PBEsol against the same mixture run on TaNBr (Pmmn, orthorhombic), compare: mixture finished: PBEsol decomposition energy ΔE_decomp (compound minus competing-phase mixture) = 34 meV per atom
PBEsol against the same mixture run on SrAg₄As₂ (R3̄m, rhombohedral), compare: mixture finished: PBEsol decomposition energy ΔE_decomp (compound minus competing-phase mixture) = 20 meV per atom
PBEsol against the same mixture run on LiCa2NpO6 (P21/c), compare: mixture finished: PBEsol decomposition energy ΔE_decomp (compound minus competing-phase mixture) = -12 meV per atom
PBEsol against the same mixture run on CaY2C6 (C2/m), compare: mixture finished: PBEsol decomposition energy ΔE_decomp (compound minus competing-phase mixture) = 111 meV per atom
PBEsol against the same mixture run on SrCu₂Si₂ (I4/mmm, tetragonal), compare: mixture finished: PBEsol decomposition energy ΔE_decomp (compound minus competing-phase mixture) = -9 meV per atom